Simulation summary

| compound | space group | method | V/N [Å3/atom] |
|---|---|---|---|
| Mg8Hg23TcSe32 | P-42m, no. 111 | r2SCAN+rVV10 | 28.2 |
| TlCu4Au3O12 | Im-3, no. 204 | r2SCAN meta-GGA | 10.4 |